DFT results

W-site Bi in amorphous WSi2, avg. over sites / RPBE on r2SCAN geometries (remark: not checked against measurements; a learned potential made the glass; some hops don't start from their lowest state; some hops differ from the host atom's; other atoms move most in some hops; some hops end in hardly any well; sites were chosen for an easy hop of the host's atom) / vacancy-mechanism activation energy referenced to W self-diffusion, ΔEm − Eb with Eb positive for attraction: -2.51 eV
W-site Ti in amorphous Ni55W45, avg. over sites / RPBE on r2SCAN geometries (remark: the same calculation in r2SCAN missed its lab check; a learned potential made the glass; only 1 site gave a value; sites were chosen for an easy hop of the host's atom) / vacancy-mechanism activation energy referenced to W self-diffusion, ΔEm − Eb with Eb positive for attraction: -0.64 eV